Computed values

polar orthorhombic hafnium oxide [Pca2₁, orthorhombic], C–Sr defect pair (CO–SrHf), charge -1, at a 3-fold site of O, C1 symmetry, local vibrational mode: the highest of 2, mainly a stretch of O-C | DFT-r2SCAN | fractional contribution of the defect's carbon atom to the kinetic energy of the mode 0.65 | fraction of the mode's kinetic energy on one O atom 1.47 Å from the defect C atom 0.32